{"compound": "Pb5Si3C2", "space_group": "Cm, no. 8", "method": "DFT (PBE)", "volume [Å³/atom]": 24.3}
{"compound": "Zr3Hf2CN4", "space_group": "R-3m, no. 166", "method": "PET-MAD-S 1.6 (machine-learned potential)", "volume [Å³/atom]": 12.1}
{"compound": "Al5CuMoTa", "space_group": "P4/mmm, no. 123", "system": "-1% (001) biaxial strain", "method": "DFT (r2SCAN)", "volume [Å³/atom]": 14.7}
{"compound": "Ni3Co3Fe2", "space_group": "P4mm, no. 99", "system": "-0.75% uniaxial strain parallel to [110]", "method": "PET-OMat-S (machine-learned potential)", "volume [Å³/atom]": 11.0}